Computed values

formula	symmetry	case	method	remark	shortest distance from Ru to the nearest Ru [Å]	shortest distance from Ru to the nearest Al [Å]	shortest distance from Al to the nearest Al [Å]
Ru2Al3	I4/mmm	antisite disorder, long-range order parameter 0.50, where 1 is ordered and 0 random, begun with parallel moments	DFT-PBEsol	a cell changed shape, which a film might not allow; relaxed without spin	2.45	2.37	2.51